First-principles data

r²SCAN+rVV10 and r²SCAN predicts that Cu2CrS4 (I-42m) has a mean longitudinal polar phonon of 46 meV. r²SCAN+rVV10 and r²SCAN gives Sr5Bi2O2 (P4/mmm) a mean longitudinal polar phonon of 26 meV.